First-principles data

Hg₃BeS₄ (P4̄3m, cubic)
functional: PBEsol
remark: doubtful
average electronic part of the relative permittivity: 9.902
average κ_L at 300 K: 1.427 W m-1 K-1
average lattice thermal conductivity of the isotopically pure crystal at 300 K: 1.430 W m-1 K-1
n_avg (long-wavelength limit, mean over directions): 3.147

TiAgNaRb₂Te₄ (C222, orthorhombic)
functional: PBEsol
remark: doubtful
average electronic part of the relative permittivity: 5.796
n_avg (long-wavelength limit, mean over directions): 2.408

As₂Te₅ (Fdd2, orthorhombic)
functional: r2SCAN
remark: doubtful: it relaxed to a cell whose proportions differ from the given one's by over 8%
average electronic part of the relative permittivity: 7.398
n_avg (long-wavelength limit, mean over directions): 2.720

LuFrO₂ (P6₃/mmc, hexagonal)
functional: SG4
average electronic part of the relative permittivity: 4.629
n_avg (long-wavelength limit, mean over directions): 2.152
extraordinary minus ordinary refractive index: -0.065

cubic perovskite strontium titanium oxide, under +1.12% shear between [110] and [001]
functional: PBEsol+U
average electronic part of the relative permittivity: 5.630
n_avg (long-wavelength limit, mean over directions): 2.373
experiment: unstrained SrTiO3 (Pm-3m): electronic permittivity 6.2 (from n squared), refractive index 2.49

ScYNa₂Te₄ (P2/m, monoclinic)
functional: PBEsol+D3(BJ)-ATM
remark: doubtful
average electronic part of the relative permittivity: 9.063
n_avg (long-wavelength limit, mean over directions): 3.010

RbLi₂PSe₃S (Cm, monoclinic)
functional: r²SCAN+D4
average electronic part of the relative permittivity: 4.303
n_avg (long-wavelength limit, mean over directions): 2.074

TiSi₅C₆ (P3m1, trigonal)
functional: PBEsol
remark: doubtful
average electronic part of the relative permittivity: 9.373
average κ_L at 300 K: 132.8 W m-1 K-1
phonon thermal conductivity perpendicular to the c-axis at 300 K: 180.6 W m-1 K-1
average lattice thermal conductivity of the isotopically pure crystal at 300 K: 150.5 W m-1 K-1
n_avg (long-wavelength limit, mean over directions): 3.062